Simulation summary

Formula, Case, Functional, Remark, Result
"P21/c ZrO₂ with 6.25% of the cations replaced by Sc, charge-balanced by O vacancies at 1.56% site concentration", "on a (111) polar-phase template at +3% epitaxial strain, in its own energetically favored orientation, one Zr₃₀Sc₂O₆₃ quasirandom configuration", DFT (LDA), not checked against measurements, "ε_r^S (static, mean) 20.7; static permittivity normal to the film at fixed strain, with its long axis at about 55° to the film's normal, its twofold axis at about 55° to the film's normal and the normal within its obtuse angle 20.8; mean optical dielectric constant 5.38; lowest principal static κ at fixed strain 17.4; intermediate principal value of the clamped static dielectric tensor 21.6; largest eigenvalue of the static dielectric tensor at fixed strain 23.0"
"tetragonal P42/nmc phase of ZrO₂ with La (3.12% of cation sites) and Al (3.12% of cation sites), charge-balanced by vacancies on 1.56% of the O sublattice", "cell and ions relaxed to zero stress, single Zr₃₀LaAlO₆₃ SQS cell", r2SCAN+rVV10, this method missed its lab check, "ε_r^S (static, mean) 43.5; lowest principal static κ at fixed strain 21.3; intermediate principal value of the clamped static dielectric tensor 48.7; largest eigenvalue of the static dielectric tensor at fixed strain 60.5"